r2SCAN+D3(BJ) gives InScGaB2N5 (space group Cm) (remark: doubtful) a directionally averaged hole effective mass (harmonic mean) of 0.685 mₑ.

r2SCAN+D3(BJ) gives rhombohedral KNO3 (space group R3m) (+0.5% biaxial strain in the (10-10) plane) a directionally averaged hole effective mass (harmonic mean) of 3.384 mₑ, an E_strain of -0.107 meV/atom and an average in-plane normal stress (+ tensile, − compressive) of 0.165 GPa.

r2SCAN+D3(BJ) gives rhombohedral Ba3Zn3AsP2H3 (space group R3) a directionally averaged hole effective mass (harmonic mean) of 1.112 mₑ.

hybrid DFT (HSE06) predicts that monoclinic TlCu3SeS (space group C2/m) has a directionally averaged hole effective mass (harmonic mean) of 0.559 mₑ.